Calculated properties

We ran r2SCAN+rVV10 on GaPSe$_{4}$ (space group P-42c) and found that its net magnetic moment is 0.0 μB/atom.
When the (2-1-13) surface plane of Ni$_{13}$O$_{14}$ (space group R-3) is calculated with r2SCAN meta-GGA, the work function is 4.8 eV.
When the (1 1 1) surface plane of monoclinic ZrO$_{2}$ (space group P2$_{1}$/c) is calculated with r2SCAN+rVV10, the surface energy is 1.6 J/m2. In the lab, ZrO2 (monoclinic, P21/c) shows a mean surface energy of 1.9 J/m² (surface enthalpy, derived from experimental data).
When sapphire (Al$_{2}$O$_{3}$) is calculated with r2SCAN meta-GGA, the lattice thermal conductivity along a at 300 K by the Boltzmann equation in r2SCAN is 34.67 W/(m K), the lattice thermal conductivity along b at 300 K by the Boltzmann equation in r2SCAN is 34.67 W/(m K), the lattice thermal conductivity along c at 300 K by the Boltzmann equation in r2SCAN is 38.19 W/(m K), the free path beyond which half of the heat is carried at 300 K by the Boltzmann equation in r2SCAN is 49.4 nm, the mean lattice thermal conductivity with one isotope of each element at 300 K by the Boltzmann equation in r2SCAN is 35.90 W/(m K) and the share of the heat-carrying phonons' scattering that is by four-phonon collisions at 300 K by the Boltzmann equation in r2SCAN is 3.2 %. Experiment gives it a thermal conductivity of 0.3 W/(cm K) (corundum, in the basal plane, 298 K) and a thermal conductivity of 35 W/(m K) (α (sapphire), single crystal, along c).